First-principles data

Zn₃AgSr₂ [#44] / r2SCAN / interband ε2 (0.5 eV): 88 / interband ε2 (0.75 eV): 29 / interband ε2 (1 eV): 18 / interband ε2 (1.25 eV): 17 / interband ε2 (1.5 eV): 13 / interband ε2 (2 eV): 7.7